orthorhombic Sn3Au3K(010) surface in No. 59, film thickness 11.5 Å by DFT (r2SCAN) -> density of states within about 0.2 eV of the Fermi level 0.358 states/eV per atom
tetragonal GaRh3(100) surface in No. 139, film thickness 5.7 Å by DFT (r2SCAN) -> density of states within about 0.2 eV of the Fermi level 1.108 states/eV per atom
Ru2Ir2CuAl3 in R-3m by v2-sregTM -> density of states within about 0.2 eV of the Fermi level 0.660 states/eV per atom
orthorhombic AgAu2SrGe(100) surface in No. 44, film thickness 8.8 Å by v2-sregTM -> density of states within about 0.2 eV of the Fermi level 0.420 states/eV per atom
Cu2RhBa, (11-20) slab, about 8 Å thick, orientation given in the ordered crystal's axes, with silver in place of the outermost copper by DFT (r2SCAN) -> density of states within about 0.2 eV of the Fermi level 0.555 states/eV per atom
BiTaTi2, (110) slab, slab thickness of about 12 Å by HSE12s -> density of states within about 0.2 eV of the Fermi level 0.567 states/eV per atom
orthorhombic Mo3W2Ta3(010) surface in No. 71, film thickness 6.7 Å by r²SCAN+SOC -> density of states within about 0.2 eV of the Fermi level 0.842 states/eV per atom
Ti2HfO, (100) slab, about 9 Å thick, orientation given in the ordered crystal's axes, with molybdenum in place of the outermost titanium by hybrid DFT (HSE06) -> density of states within about 0.2 eV of the Fermi level 0.448 states/eV per atom
tetragonal Mo5W4(110) surface in No. 139, film thickness 6.7 Å by DFT (LDA) -> density of states within about 0.2 eV of the Fermi level 0.912 states/eV per atom
tetragonal AlGa2 in No. 123 by DFT (r2SCAN) -> density of states within about 0.2 eV of the Fermi level 0.384 states/eV per atom, mean Fermi velocity 11.73 10⁵ m/s
hexagonal Co3Ta2Si(10-10) surface in No. 194, film thickness 8.3 Å by HISS -> density of states within about 0.2 eV of the Fermi level 0.527 states/eV per atom
orthorhombic Cu3Ti(100) surface in No. 59, film thickness 8.5 Å by hybrid DFT (HSE06) -> density of states within about 0.2 eV of the Fermi level 0.528 states/eV per atom
tetragonal AlNi2Nb(110) surface in No. 123, film thickness 5.9 Å by DFT (PBEsol) (remark: doubtful) -> density of states within about 0.2 eV of the Fermi level 0.646 states/eV per atom
trigonal NbHf3C2Si2 in No. 156 by r²SCAN+rVV10 -> density of states within about 0.2 eV of the Fermi level 0.445 states/eV per atom
orthorhombic GaIn2Mg3(010) surface in No. 65, film thickness 20.4 Å by DFT (r2SCAN) -> density of states within about 0.2 eV of the Fermi level 0.387 states/eV per atom
hexagonal AlCu2Ti(10-10) surface in No. 194, film thickness 10.6 Å by hybrid DFT (HSE06) -> density of states within about 0.2 eV of the Fermi level 0.366 states/eV per atom